First-principles data

Heusler NbRu₂Al, substitutional Si on the Al site, on 1 of 8 sublattice sites by PET-MAD-S 1.6 (machine-learned potential) => ΔE_sub 0.58 eV
MnFe3Co (space group Cmmm) by DFT (PBEsol) => V/N 10.8 Å3/atom